CeNi2P2 (I4/mmm, No. 139) by PBEsol → electronic density of states near the Fermi level (within about 0.2 eV) 1.048 states/eV per atom
niobium(V) oxide (C2/m, No. 12), Co substituting for Nb (CoNb), doped with 25% cobalt by PBEsol (remark: doubtful: the cells may be in different spin or electronic states, so their differences needn't come from the stated change) → mean distance between the dopant and its 5 nearest neighbours 1.773 Å, volume change per atom -10.37 %
Cd2Hg3Se3Te2 (Cm, No. 8), Br substituting for Se (BrSe) (site 3 of 3), 1 out of 9 by PBEsol (remark: doubtful) → energy of substitution -0.30 eV
(010)-oriented Pd2In surface (Pnma, No. 62), 10.4 Å thick film by r2SCAN → mean nearest-neighbour (NN) spacing 2.710 Å, film thickness measured between the outermost atomic centers 8.684 Å, minimum nearest-neighbour distance 2.684 Å